Calculated properties

Compound & Symmetry & Case & Theory & Remark & Result & measured \\
\hline
Cu2Ni3Sn2 & C2/m, no. 12 & external pressure of 9 GPa & DFT (r2SCAN) & - & near-Fermi-level density of states (DOS, window half-width ≈ 0.2 eV) 0.519 states/eV per atom & - \\
TaAs & Cmcm, no. 63 & - & hybrid DFT (HSE06) & - & near-Fermi-level density of states (DOS, window half-width ≈ 0.4 eV) 0.348 states/eV per atom & - \\
K2LiCrH6 & P-3m1, no. 164 & - & MACE-MPA-0 (machine-learned potential) & - & lowest optical phonon frequency at Γ (imaginary shown as negative) 65.96 1/cm & - \\
BP & P63/mmc, no. 194 & ε_biax = +1.5% in the (0001) plane, all other strains zero & DFT (r2SCAN) & - & conduction-band effective mass 0.47 m₀ & unstrained BP (zincblende, F-43m): electron mass 0.67 m_e (300 K) \\
FeTeCl7 & P1, no. 1 & external pressure of 4 GPa & DFT (LDA) & doubtful & direction-averaged hole mass m_h (harmonic mean) 3.233 m₀ & - \\
CaLaGa4 & F-43m, no. 216 & at the lattice parameters of CaLaAl4 & hybrid DFT (HSE06) & - & near-Fermi-level density of states (DOS, window half-width ≈ 0.2 eV) 0.487 states/eV per atom & - \\
Y5CoAg4 & P4/mmm, no. 123 & - & PET-OMat-S (machine-learned potential) & - & E_form -0.3 eV per atom & - \\
ZrRuSi & Pnma & on the lattice of TiRuSi & DFT (r2SCAN) & - & mean nearest-neighbour (NN) spacing 2.478 Å; mean distance between the zirconium site and the 16 closest atoms 2.959 Å & - \\
Hf2MnAu9 & P4/mmm, no. 123 & at the lattice parameters of Nb2MnAu9 & PBEsol+DMFT & - & maximum PM-phase persistent d-shell moment 3.734 Bohr magnetons; highest instantaneous on-site magnetic moment of the d electrons 3.796 Bohr magnetons & - \\
Ge2H7NS & Cc, no. 9 & - & hybrid DFT (HSE06) & - & computed direct gap E_g,dir 3.987 eV; direction-averaged hole mass m_h (harmonic mean) 1.622 m₀ & - \\
Ta3AgAu2Zn6 & Cmmm, no. 65 & - & rMS-RPBEl & - & near-Fermi-level density of states (DOS, window half-width ≈ 0.4 eV) 0.369 states/eV per atom & - \\
NaIn2Cl3 & Immm, no. 71 & - & GAM & doubtful & direction-averaged hole mass m_h (harmonic mean) 0.794 m₀ & - \\
Ta2Nb2MoP5 & P-6m2 & - & DFT (r2SCAN) & - & near-Fermi-level density of states (DOS, window half-width ≈ 0.4 eV) 0.287 states/eV per atom & - \\
Mn3Ga & Pmm2, no. 25 & - & hybrid DFT (HSE06) & without LO-TO splitting & ω_max(Γ) 237 1/cm & - \\
ZrPd2In & Fm-3m & - & rMS-RPBEl & - & near-Fermi-level density of states (DOS, window half-width ≈ 0.2 eV) 0.645 states/eV per atom; mean carrier speed at the Fermi energy 4.340 10⁵ m/s & - \\
Er2NO & R-3m, no. 166 & - & r²SCAN+SOC & not the ground state & net magnetization 1.4 μB/atom & - \\